[HSE06] Ta₅NbS₆ (P-31m, trigonal): enthalpy of formation = -0.86 eV per atom
[PET-OMat-S (machine-learned potential)] BaSr2Mg2As4 (C2/m): enthalpy of formation = -0.95 eV per atom
[r2SCAN-L] HgMg₃Se₄ (P-43m, cubic): enthalpy of formation = -1.08 eV per atom
[PET-OMAD-S (machine-learned potential)] W₃Ta₈Mo (Immm, orthorhombic): enthalpy of formation = -0.06 eV per atom
[vdW-DF-cx] La₃BiO₆ (R-3, rhombohedral) (remark: doubtful: it includes the strain energy of another functional's geometry): enthalpy of formation = -3.01 eV per atom
[HSE06] Sr₃Ca₂Bi₂O₂ (P-4m2, tetragonal): enthalpy of formation = -1.80 eV per atom
[WC] CaAg2O4 (I41/a): enthalpy of formation = -1.09 eV per atom
[SOGGA] InGa₃P₂Sb₂ (R3m, rhombohedral): enthalpy of formation = -0.08 eV per atom
[r2SCAN] PbNb₂O₆ (C2/m, monoclinic): enthalpy of formation = -2.59 eV per atom
[HSE06] NaLiK2S2 (C2) (remark: doubtful: it includes the strain energy of another functional's geometry): enthalpy of formation = -1.05 eV per atom
[HSE06] TiCu₂Al (P4/mmm, tetragonal): enthalpy of formation = -0.14 eV per atom
[PBEsol] fergusonite YNbO₄ (C2/c, monoclinic): enthalpy of formation = -3.25 eV per atom
[PET-OMat-S (machine-learned potential)] MnSn2 (Pnnm) (remark: not the ground state): enthalpy of formation = 0.16 eV per atom [experiment: MnSn2 (tetragonal, I4/mcm): formation enthalpy = -27.4 kJ/mol (298 K)]
[LDA] Pb₂MgSn₂S₅ (R-3m, rhombohedral): enthalpy of formation = -0.70 eV per atom
[r2SCAN] InGa2Al2As5 (I-4m2): enthalpy of formation = -0.50 eV per atom
[r2SCAN] GdCo₂IrPt₂ (Imma, orthorhombic) (remark: doubtful): enthalpy of formation = -0.43 eV per atom
[PBEsol] HgZn3S2Te2 (R3m): enthalpy of formation = -0.43 eV per atom
[vdW-DF-cx] Sc2In3AlN6 (C2/m) (remark: doubtful: it includes the strain energy of another functional's geometry): enthalpy of formation = -0.82 eV per atom
[HSE06] Hf₃PtS₃Se₅ (P3m1, trigonal) (remark: doubtful: it includes the strain energy of another functional's geometry): enthalpy of formation = -1.31 eV per atom
[r2SCAN] K₂CdGeCl₆ (R3, rhombohedral): enthalpy of formation = -1.57 eV per atom
[r2SCAN] Ti3RuCN3 (P4mm): enthalpy of formation = -1.16 eV per atom
[r2SCAN+rVV10] ZrHf₂S₂Se₄ (P-3m1, trigonal): enthalpy of formation = -1.66 eV per atom
[LDA] CaMgPtGaO₆ (R3, rhombohedral): enthalpy of formation = -2.06 eV per atom
[rev-vdW-DF2] TaW₂S₂Se₄ (P3m1, trigonal) (remark: doubtful: it includes the strain energy of another functional's geometry): enthalpy of formation = -0.59 eV per atom
[WC] PdAuIn₄ (P4/mmm, tetragonal): enthalpy of formation = -0.28 eV per atom
[HSE06] AuAgCu (Imm2): enthalpy of formation = -0.02 eV per atom
[PET-OMat-S (machine-learned potential)] Zr2WTi3 (R-3m): enthalpy of formation = 0.08 eV per atom
[HSE06] MgGa2GeN4 (I-42m): enthalpy of formation = -0.57 eV per atom
[PET-MAD-S 1.6 (machine-learned potential)] ScPt₅Si (P4/mmm, tetragonal): enthalpy of formation = -0.98 eV per atom
[BLYP] BaAuCu (P-6m2, hexagonal): enthalpy of formation = -0.59 eV per atom
[r2SCAN] ScAuAg (I4mm, tetragonal): enthalpy of formation = -0.63 eV per atom
[r2SCAN] ScBiAs₂O₈ (Pnc2, orthorhombic): enthalpy of formation = -1.88 eV per atom